When GaAl3O6 [Cm] (+1.6% uniaxial strain along [001], other dimensions held) is calculated with DFT-PBE, the m_h* (harmonic average over directions) is 3.476 mₑ. When Ba3 Hf1 O9 Zr2 [#65] is calculated with DFT-PBE (remark: doubtful), the m_h* (harmonic average over directions) is 1.152 mₑ. We ran rSCAN on CdAl4O7 [C2/c] (+2.4% uniaxial strain along [100], other dimensions held) (remark: doubtful) and found that its m_h* (harmonic average over directions) is 1.595 mₑ. When O6 Sc1 Sn2 Ta1 [#25] is calculated with DFT (LDA), the m_h* (harmonic average over directions) is 0.532 mₑ. We ran PW91 on Ge1 O4 Si1 [#4] (under biaxial strain of +1.5% in the (001) plane) (remark: doubtful) and found that its m_h* (harmonic average over directions) is 3.008 mₑ. When F12 Sr2 Ta1 Y1 [#21] is calculated with BLYP (remark: doubtful), the m_h* (harmonic average over directions) is 5.385 mₑ. When a two-dimensional structure of S1 Se3 Sn2 is calculated with DFT-PBE, the m_h* (harmonic average over directions) is 0.365 mₑ. When Ge3 N8 Si3 [#6] (under biaxial strain of -1.2% in the (100) plane) is calculated with DFT-PBE (remark: doubtful), the m_h* (harmonic average over directions) is 1.383 mₑ and the strain-induced change in total energy is 4.741 meV/atom. We ran DFT-PBE on S1 Te1 Zn2 [#156] (applied [1-100]–[11-20] shear of +3.38%) (remark: doubtful: the gap is so narrow that the bands may be inverted) and found that its m_h* (harmonic average over directions) is 0.208 mₑ. We ran DFT-PBEsol on Cr1 Cu1 O2 [#12] (uniaxially strained by +2.4% along [001], zero transverse strain) (remark: doubtful) and found that its m_h* (harmonic average over directions) is 2.675 mₑ. When YScInN3 [C2/m] (at 16 GPa) is calculated with DFT-PBEsol, the m_h* (harmonic average over directions) is 0.536 mₑ. We ran DFT-PBEsol on CuPt-ordered InGaP2 [#160] and found that its m_h* (harmonic average over directions) is 0.161 mₑ. We ran DFT-PBEsol on Ba3 N2 O12 Si6 [#147] (+1% uniaxial deformation along [1-100]) (remark: doubtful) and found that its m_h* (harmonic average over directions) is 1.829 mₑ. When Hf1 O8 Ti3 [#10] is calculated with SCAN, the m_h* (harmonic average over directions) is 2.264 mₑ. When Al1 In1 O3 [#155] is calculated with optB88-vdW (remark: doubtful), the m_h* (harmonic average over directions) is 1.874 mₑ. When SrBaHfTiO6 [P4/mmm] (on the lattice of SrBaHfZrO6) is calculated with DFT-PBEsol, the m_h* (harmonic average over directions) is 1.468 mₑ.